At the ωB97X-D3(BJ) level, the gas-phase reaction MoOF4 + SiH(NH2)3 → MoH(OSi(NH2)3)F4 (second reactant: a molecular model of a hydride on nitride; surface modeled: silicon nitride) (remark: the new group bends back onto the metal, which a surface may not allow) shows a Hirshfeld charge on the Mo in the product of 0.96 e and a Hirshfeld charge on the Si in the product of 0.51 e.